Calculated properties

According to PBEsol ΔSCF on r2SCAN+rVV10 geometries, a surface F atom (bonded to 2 Hf; 0.4 Å below the adsorbate-free surface's top heavy atom; one of 2 alike) beside adsorbed atomic O on fluorinated monoclinic HfO2(-111), with 18.3 F per nm² (coverage 0.76 per nm²) (remark: its lab check passed, but had no case like this; the surface is metastable, as it has a lower form; a bond of the surface opens) has a F 1s binding energy (referenced to the vacuum level of the adsorbate-free surface, calibrated to one measured line) of 691.98 eV.
At the PBEsol ΔSCF on r2SCAN+rVV10 geometries level, an F atom (bonded to S, and to Ni of the surface) of intact adsorbed SF4 on bare NiSi(010), in the setting Pnma, whose b is the shortest axis (coverage 0.89 per nm²) (remark: its lab check passed, but had no case like this; the thin slab distorts; the surface is metastable, as it has a lower form; at best metastable, as a reacted form is lower) shows a F 1s binding energy (referenced to the Fermi level, calibrated to one measured line) of 683.96 eV.
At the r2SCAN ΔSCF on r2SCAN+rVV10 geometries level, an F atom (bonded to 2 Pd of the surface) of reacted ClF3 (split into Cl (on Pd) and 3 × F (on Pd)) on bare Pd(111) (coverage 0.95 per nm²) (remark: its lab check passed, but had no case like this; other products may be lower) shows a F 1s binding energy (referenced to the Fermi level, calibrated to one measured line) of 681.87 eV.
According to RPBE ΔSCF on r2SCAN+rVV10 geometries, an F atom (bonded to C; one of 7 alike) of intact adsorbed octafluorocyclobutane on bare C54-TiSi2(001) (coverage 0.64 per nm²) (remark: its lab check passed, but had no case like this; the thin slab distorts; the surface is metastable, as it has a lower form; at best metastable, as a reacted form is lower; a charge-transfer final state, so the main line may lie higher) has a F 1s binding energy (referenced to the Fermi level, calibrated to one measured line) of 688.70 eV.
According to LAK ΔSCF on r2SCAN geometries, an added F atom (bonded to 5 Ti at 2.06 to 2.52 Å; 1.6 Å into the electrode from the electrode's outer plane that the polarization points towards) at interstitial F (1.6 Å into the electrode from the electrode's outer plane that the polarization points towards) in a stack of orthorhombic-phase Hf0.5Zr0.5O2 with TiN(111) top and bottom electrodes and 5.6 O atoms added per nm² (remark: atoms' shifts narrowly missed their lab check; one small model of the interface; the oxide has a head-to-head domain wall; includes a wider rearrangement of the stack; atoms move off their sites; the defect has rebonded away from its first site) has a F 1s BE (vs. EF, calibrated to one measured line) of 686.34 eV.
According to PBEsol ΔSCF on r2SCAN+rVV10 geometries, an F atom (bonded to Ga, and to Cu of the surface; one of 2 alike) of intact adsorbed GaF3 on uncovered (111) face of copper (coverage 1.14 per nm²) (remark: its lab check passed, but had no case like this) has a F 1s binding energy (referenced to the Fermi level, calibrated to one measured line) of 683.30 eV.
At the PBEsol ΔSCF on r2SCAN+rVV10 geometries level, a surface F atom (bonded to Al; 0.1 Å below the adsorbate-free surface's top heavy atom; one of 4 alike) beside intact adsorbed acetic acid on (0001)-oriented AlN with three-quarters of a monolayer of fluorine atoms, referenced to the topmost aluminum layer (coverage 1.00 per nm²) (remark: its lab check passed, but had no case like this; the slab has an unscreened polarization field; the slab's own field lowers the top's lines by roughly 0.55 eV against the substrate's; a bond of the surface opens) shows a F 1s binding energy (referenced to the vacuum level of the adsorbate-free surface, calibrated to one measured line) of 690.41 eV.
At the r2SCAN ΔSCF on r2SCAN+rVV10 geometries level, an F atom (bonded to B; accepting an H bond from N; one of 3 alike) of intact adsorbed BF3 on TiN(111), with a full layer of NH in the places of the next N (coverage 1.08 per nm²) (remark: its lab check passed, but had no case like this; an idealized termination) shows a F 1s binding energy (referenced to the Fermi level, calibrated to one measured line) of 685.76 eV.
According to r2SCAN ΔSCF on r2SCAN+rVV10 geometries, an F atom (in C4F3; bonded to C; F-C 1.33 Å) of reacted hexafluorobutadiene (split into 3 × F (on La) and C4F3 (on La and O)) on La2O3(0001) (hexagonal phase, clean surface) (coverage 0.83 per nm²) (remark: its lab check passed, but had no case like this; other products may be lower; a little less sure, as it converged slowly) has a F 1s binding energy (referenced to the vacuum level of the adsorbate-free surface, calibrated to one measured line) of 692.68 eV.
At the HSE06 ΔSCF on r2SCAN+rVV10 geometries level, an F atom (bonded to Si of the surface; F-surface Si 1.64 Å) of reacted F2 (split into 2 × F (on Si)) on Si(111) slab with every first-layer Si singly terminated by Cl (coverage 0.87 per nm²) (remark: other products may be lower) shows a F 1s binding energy (referenced to the vacuum level of the adsorbate-free surface, calibrated to one measured line) of 691.54 eV.
According to r2SCAN ΔSCF on HSE06 geometries, an added F atom (bonded to 2 Hf at 2.14 to 2.16 Å with an angle of 100°; 0.5 Å into the amorphous HfO2 from the interface) at an O vacancy with added 2 F (charge 0; 0.2 Å into the amorphous HfO2 from the interface) in a stack of a-HfO2 on a-InGa3Zn2O8 (remark: atoms' shifts narrowly missed their lab check; one small model of the interface; includes a wider rearrangement of the stack; a lower structure may be missing) has a core-level F 1s binding energy (on a scale that puts the mean O 1s line of the amorphous HfO2 at 531 eV, calibrated to one measured line of each element) of 686.37 eV.
At the r2SCAN ΔSCF on r2SCAN+rVV10 geometries level, an F atom (in F5W; bonded to W, and to Ir of the surface; one of 2 alike) of the adsorbed product of the step WF6 → WF5* + F* on uncovered (111) face of iridium (coverage 0.98 per nm²) (remark: its lab check passed, but had no case like this; the product may have lower forms) shows a F 1s binding energy (referenced to the Fermi level, calibrated to one measured line) of 683.91 eV.